Calculated properties

Task: estimate the DFT-r2SCAN result for orthorhombic MoCoPt2 (Pmm2) (AFM ↑↓↑↓) (remark: doubtful).
Answer: energy referenced to the solution from a parallel initial spin alignment 30.21 meV per Co atom

Q: What does DFT-r2SCAN give for hcp Co (P63/mmc) (spins up-down-up-down) (remark: doubtful)?
A: The energy referenced to the solution from a parallel initial spin alignment is 312.8 meV per Co atom.